DFT results

* α-quartz SiO2(0001) with 9.7 geminal silanols per nm², etch step (*O)2SiF2 + CF2(g) → (*O)SiF2-CF2-*O (CF2 inserting into the Si-O back bond), 1.44 nm² cell: transition-state theory on RPBE//r2SCAN+rVV10 (remark: r2SCAN+rVV10 missed its lab check on barriers; a higher saddle may lie on the way) log10 of the rate of passage through the TS in s⁻¹ per free site from the gas-phase reactant at 1 Torr and 25 °C -27.1, log10 of the rate of passage through the TS in s⁻¹ per free site from the gas-phase reactant at 1 Torr and 250 °C -15.4, log10 of the rate of passage through the TS in s⁻¹ per free site from the gas-phase reactant at 1 Torr and 600 °C -9.0
* elementary step *AlH₃Cl + *MoCl₄ → *MoHCl₄ + *AlH₂Cl on the Mo(110) surface: optB88-vdW//rev-vdW-DF2 (remark: this method puts whole depositions too far uphill; a bond is so stretched that an adsorbate may be little more than its pieces) energy of reaction with all species adsorbed separately 0.60 eV
* Ni adatom on freestanding 1H-MoS₂ (monolayer, ε = 2% biaxial tension) with one S vacancy on each side, nearest to each other: r2SCAN+rVV10 (remark: not checked against measurements; the top is a crossing of two electronic states) permeation barrier across the sheet, referenced to the landing site 1.21 eV
* wurtzite Al0.75Sc0.25N with Y on 16.7% of the cation sites, (0001) film at -1% biaxial strain, one quasi-random Al28Sc12Y8N48 cell: GGA-PBEsol (remark: the same calculation in r2SCAN+rVV10 missed its lab check) square of the thickness-mode electromechanical coupling factor k_t 19.4 %
* β-Ga₂O₃ (C2/m, No. 12), H interstitial, defect charge +1, conc. 1E20 cm-3, w/o free-carrier scattering, directional avg.: PBEsol (partly with r2SCAN force constants) + T-matrix and Boltzmann transport (remark: the same calculation in r2SCAN missed its lab check on dopants that give free carriers; the defect's scattering is probably a little low; rough, as an atom is too loosely held to be harmonic) κ_L (300 K, massless defect, IFC perturbation only) 14.8 W/(m·K)
* substitutional Zr at a top-layer Al site of the Al-terminated RuAl(100) surface: rev-vdW-DF2 height h of Zr above the top atoms of the bare surface 0.28 Å, deviation of the zirconium atom from the regular lattice position 0.28 Å, r(Zr–nearest Ru) 2.59 Å, r(Zr–nearest Al) 3.07 Å, net charge on zirconium (Bader partitioning) 1.22 e, maximum host-atom displacement Δr_max 0.07 Å
* clean TiN (100) facet, reaction EtOH → C2H5O* + H* (by C-H scission, with the H going to the surface's N; EtOH = ethanol), 1.16 nm² surface unit cell: r2SCAN+rVV10 length of the new H-N bond in the product 1.03 Å
* substitutional Au on the S site in freestanding 1T-HfS₂ monolayer: HSE (remark: depends on the cell's size; a lower bound, as the guest's own compounds aren't counted; not checked against measurements) E_form of the neutral defect, Hf-rich, Au reference: fcc bulk 0.42 eV, E_form of the neutral defect, S-rich, Au reference: fcc bulk 3.08 eV
* gas-phase reaction MoOCl4 + HOSiH2OSiH2OH → MoO(OSiH2OSiH2OH)Cl3 + HCl, second reactant: a molecular model of a pair of neighbouring silanols; surface modeled: silica: transition-state theory with Eckart tunneling on ωB97M-V//ωB97X-D3(BJ) (remark: not checked against measurements; a proton relay through the neighboring OH wasn't searched, and can be far lower) log10(k_∞/cm³ molecule⁻¹ s⁻¹) at 100 °C -16.7, log10(k_∞/cm³ molecule⁻¹ s⁻¹) at 200 °C -16.5, log10(k_∞/cm³ molecule⁻¹ s⁻¹) at 300 °C -16.4, log10(k_∞/cm³ molecule⁻¹ s⁻¹) at 400 °C -16.3
* amorphous indium gallium zinc oxide with an atomic ratio of In:Ga:Zn = 5:1:3, In atom (bonded to 5 O; 2.52 Å from the defect) at interstitial H (charge -1; as a hydroxyl; nearest metals Zn at 2.4 Å, Zn at 2.5 Å, In at 2.5 Å, In at 2.9 Å and In at 3.3 Å): r²SCAN (remark: not checked against measurements; a learned potential made the glass; it may ionize in a larger cell; metals trap two of the electrons, and in HSE06 such forms are almost never as stable as charge +1; includes a lasting rearrangement of the glass; without the cell's charged background, about 0.2 eV higher per unit of positive charge; with the core hole its sign may differ) ΔE_B(In 1s, initial state) with respect to the pristine-film In average 0.38 eV, initial-state In 1s core-level binding energy shift relative to the same atom in the defect-free structure 0.21 eV
* amorphous InGaZnO₄ cooled from the melt at 3 K/ps, metal with a share of the trapped electrons at interstitial H (charge -1; with two electrons trapped on metals): LAK on r2SCAN geometries (remark: such values missed their lab check; a learned potential made the glass; some sites may ionize in a larger cell; most sites include a lasting rearrangement of the glass; most sites are probably less stable than at charge +1) mean abs(C_Q) of ⁶⁷Zn for 5 sites with Zn as that atom 25.0 MHz, smallest absolute ⁶⁷Zn NQCC (C_Q) of 5 sites with Zn in that position 8.5 MHz, largest absolute ⁶⁷Zn NQCC (C_Q) of 5 sites with Zn in that position 48.2 MHz, 1σ spread in the magnitude of C_Q(⁶⁷Zn) across 5 Zn sites 14.5 MHz, ⁷¹Ga nuclear quadrupole coupling constant C_Q (mean absolute value, 10 sites with Ga in that position) 21.1 MHz, lower end of the range of unsigned ⁷¹Ga quadrupole couplings C_Q at 10 such gallium sites 8.0 MHz
* CH₃CHCH₂(ads) on Cu(111): rev-vdW-DF2 (remark: this method missed its lab check) adsorption energy (negative values indicate binding) -0.44 eV, formation energy referenced to gas-phase CH₄ and H₂ 2.40 eV